DFT results

Crystal, Space group, Case, Method, Remark, Result
LaIrCoP2 (lanthanum iridium cobalt phosphide), I-4m2, "neutral Ir-on-La antisite (Ir_La), 25-atom cell", DFT-PBEsol, -, density of states within about 0.4 eV of the Fermi energy 0.589 states/eV per atom
Ag-In compound Ag7In3, C2/m, "(100) slab, 7.3 Å film", DFT (r2SCAN), -, calculated bandgap energy 0.00 eV
Sc-Ti-Ir compound ScTi2Ir9, P4/mmm, "neutral Ti-on-Sc antisite (Ti_Sc), 48-atom cell", HSEsol, -, density of states within about 0.4 eV of the Fermi energy 0.645 states/eV per atom
TiIrCoSi (titanium iridium cobalt silicide), F-43m, "(110) slab, 6.3 Å film", DFT (r2SCAN), not the ground state, mean nearest-neighbor separation 2.486 angstrom; slab thickness d between the centres of the outermost atoms 4.361 angstrom; shortest interatomic distance d_min 2.398 angstrom
Sr-Ca-Ag-Al compound Sr2CaAg2Al7, C2/m, -, DFT (r2SCAN), -, lattice parameter along the a axis 9.900 angstrom; length of lattice vector b 5.711 angstrom; c 9.647 angstrom
Nb-Pd-Zn compound NbPd3Zn2, P4/mmm, "substitutional Mo impurity at the Nb site (Mo_Nb), 1 in 4", HISS, -, density of states within about 0.4 eV of the Fermi energy 0.308 states/eV per atom
Ba2ZrSnO6 (barium zirconium tin oxide), P4/mmm, "neutral Sn interstitial (Sn_i), 30-atom cell", DFT (r2SCAN), -, maximum host-atom displacement Δr_max 0.803 angstrom
ZrSn2S5Se, Cm, "sheet, 1 layer", PET-OMat-S+D3(BJ) (machine-learned potential), -, energy of cleavage 0.33 J/m^2
ordered PtSe1.5Te0.5, Pm, -, r2SCAN+D3(BJ), -, atomic volume 21.9 A^3/atom
Ba-Sr-Ta-Ir compound BaSrTa2Ir2, P4mm, -, PET-MAD-S 1.6 (machine-learned potential), -, mixing energy relative to SrTaIr and BaTaIr in the P4/nmm structure 10.87 meV/atom
Rh-Pt compound Rh2Pt5, C2/m, "(001) slab, 6.1 Å film", OFR2, -, density of states within about 0.2 eV of the Fermi energy 1.851 states/eV per atom
Nb3V4Sn2, P-3m1, -, DFT-PBEsol, -, lowest zone-center optical phonon frequency (negative if imaginary) 89.61 cm-1